Calculated properties

Formula & Symmetry & Case & Functional & Remark & Result \\
\hline
trigonal Se & P3121 & -3% biaxial strain in the (0001) plane, other dimensions held & r2SCAN+D3(BJ) & doubtful: two programs disagree under rev-vdW-DF2 & mean distance to the nearest neighbour 2.390 Å; shortest distance from Se to its first shell of neighbours 2.390 Å; longest distance from Se to its first shell of neighbours 2.390 Å \\
AgAuIn2 & Fm-3m & on the lattice of Mg2AuAg & r²SCAN & - & mean distance to the nearest neighbour 2.840 Å; mean distance from the In site to its 8 nearest neighbours 2.840 Å \\
Cu3Mg2P & R-3m & on the lattice of Mg2Cu3As & r²SCAN & - & mean distance to the nearest neighbour 2.640 Å; mean distance from the P site to its 6 nearest neighbours 2.494 Å \\
GaInB3P5 & Cm & on the lattice of InGaB3As5 & r²SCAN & - & mean distance to the nearest neighbour 2.178 Å \\
ordered CaHf0.5Zr0.5GeO5 & P-1 & - & HSE & - & mean distance to the nearest neighbour 1.882 Å; lattice constant c 7.474 Å; mean distance from Hf to its 6 nearest neighbours 2.079 Å; mean distance from Zr to its 6 nearest neighbours 2.092 Å \\
ordered LiSrBr0.5Cl2.5 & P1 & on the lattice of Li2Ca2BrCl5 & HSE & - & mean distance to the nearest neighbour 2.543 Å; mean distance from the Sr site to its 6 nearest neighbours 2.899 Å \\
In2Sr2O2Te3 & C2/m & on the lattice of Sr2Bi2O2Te3 & r²SCAN & - & mean distance to the nearest neighbour 2.485 Å; mean distance from the In site to its first shell of neighbours 2.103 Å \\
Al5InP6 & R3 & on the lattice of InGa5P6 & HSE & - & mean distance to the nearest neighbour 2.378 Å; mean distance from the Al site to its 4 nearest neighbours 2.374 Å \\